First-principles data

K2CeNpN4 in P2/m by r²SCAN -> mean Bader charge (K) 0.77 e, mean Bader charge (Ce) 2.01 e, mean Bader charge (Np) 2.29 e, mean Bader charge (N) -1.46 e
LiCr2TiSe6 in P-3m1, no. 164 by r²SCAN+rVV10 -> volume 20.0 Å³ per atom